When the aqueous [Ta(C2H4O2)(OH)4]⁻ ion (distorted octahedral, singlet, ligand bound by 2 alcohol O; ligand, in any protonation state: ethylene glycol) is calculated with B3LYP-D4/C-PCM with no outer waters, the bond length from Ta to the ligand's alcohol O is 2.006 Å, the min. bond length (Ta-OH) is 1.990 Å and the longest Ta–OH bond length is 2.020 Å.